SnSbO2Br in Cmcm by r²SCAN => VB1–VB2 splitting 0.00 eV